DFT results

According to r²SCAN, the (010) surface of WMoO5 (Amm2) (9.3 Å film) (remark: doubtful: it includes the strain energy of another functional's geometry) has a surface energy of 0.89 J/m².

At the PET-OMAD-S (machine-learned potential) level, the (11-20) surface of ZrTaN2 (P-6m2) (7.7 Å film) shows a surface energy of 2.60 J/m².

At the r²SCAN level, the (010) surface of NiAsP (Pca21) (11.1 Å film) shows a surface energy of 0.87 J/m².

According to PET-OMat-S (machine-learned potential), the cubic MoTe2(001) surface (Pa-3) (10.1 Å thick film) (remark: doubtful: the cells may differ in a second way, such as a distortion that only some of them made, so their differences needn't come from the stated change) has a surface energy of 0.13 J/m².

At the r²SCAN level, the monoclinic InGaS3(010) surface (Cm) (7.7 Å thick film) (remark: doubtful: it includes the strain energy of another functional's geometry) shows a surface energy of 0.35 J/m².

At the PBEsol level, the rhombohedral InGaAsSb(11-20) surface (R3m) (6.6 Å thick film) (remark: doubtful: it includes the strain energy of another functional's geometry) shows a surface energy of 0.59 J/m².

At the MACE-MPA-0 (machine-learned potential) level, the tetragonal IrCoAl2(110) surface (P4/mmm) (8.3 Å thick film) shows a surface energy of 1.99 J/m².

At the MACE-MPA-0 (machine-learned potential) level, the (010) surface of SiO2 (Pna21) (14.2 Å film) shows a surface energy of 1.87 J/m². As measured, SiO2 (amorphous) has a mean surface energy of 0.26 J/m² (296 K, total surface energy (enthalpy), heat of solution).